First-principles data

Task: estimate the DFT-HSE06 result for the Nb_S defect in tavorite LiFeSO₄F (1/4 substitution) (remark: doubtful).
Answer: calculated widest gap near the Fermi level 1.784 eV

Q: What does PET-OMAD-S (machine-learned potential) give for Al2WO6 (space group P-31m)?
A: The shear modulus (Hill average) is 167.1 GPa, the Young's modulus (Hill average) is 410.0 GPa, the elastic constant C11 is 445.9 GPa, the elastic constant C12 is 141.3 GPa, the elastic constant C13 is 165.7 GPa and the elastic constant C33 is 413.5 GPa.

Task: estimate the DFT-PBEsol result for the (010) surface of La3Rh2In3 (space group C2/m) (7.2 Å film).
Answer: surface energy 1.2 J/m²

Q: What does DFT-HSE06 give for the (010) surface of TaMo (space group C2/m) (9.0 Å film)?
A: The work function is 4.7 eV.

Q: What does N12 give for the (11-20) surface of LiSn3BiTe5 (space group R3m) (4.4 Å film)?
A: The electron affinity is 3.3 eV.

Task: estimate the DFT-PBEsol result for the (001) surface of CaInF6 (space group Fm-3m) (4.3 Å film).
Answer: density of states within about 0.2 eV of the Fermi level 2.562 states/eV per atom

Q: What does DFT-PBEsol give for the (10-10) surface of Hf2AlC MAX phase (space group P63/mmc) (11.2 Å film)?
A: The density of states within about 0.2 eV of the Fermi level is 0.524 states/eV per atom.

Q: What does TPSS give for the V_Ru[0] defect in RuIn₂ (space group P4/mmm, No. 123) (24-atom host supercell, In-rich regime) (remark: doubtful: it includes the strain energy of another functional's geometry)?
A: The defect formation energy is 0.4 eV.